First-principles data

hydroxylated α-cristobalite SiO2(101) (single silanols, 4.9 OH/nm²), band of the O-H stretch of weakly hydrogen-bonded OH bonded to Si (4 modes per cell) at the reacting site before the step O-H* + MoOCl4 → O-MoOCl3* + HCl, simulation cell of 1.6 nm² | PBEsol (remark: not checked against measurements) | infrared intensity per cell for polarization perpendicular to the surface: 56 km/mol
H-covered Si(100)-p(2×1) with all dimers doubly occupied (one H per dimer Si), O atom (in C5H9O2; bonded to H and C; donating an H bond to O) of reacted acetylacetone (enol) (turned into C5H9O2 (with H from the slab, on Si)), adsorbate coverage of 0.85 per nm² | PBEsol ΔSCF on r2SCAN+rVV10 geometries (remark: not checked against measurements; other products may be lower) | core-level O 1s binding-energy shift (relative to O bonded to H and C in gaseous Hacac): -1.39 eV